{"compound": "Si₂Ge-back-bonded Ge dangling bond near the interface of SiO2 with strain-free Si0.5Ge0.5(001)", "system": "0.5 Å into the Si0.5Ge0.5 from interface 2, total charge +1, reaction: Ge-H + H in a bond of the channel → bare Ge + H2", "method": "HISS", "remark": "one path at one site in one model; the same calculation in HSE06 missed its lab check", "activated-complex energy relative to an isolated uncharged dangling bond, H2 in vacuum and a hole at the Si0.5Ge0.5 valence-band top [eV]": 1.12, "final-state energy minus the summed energies of the lone neutral dangling bond, gas-phase H2 and a hole at the Si0.5Ge0.5 valence band edge [eV]": 0.28}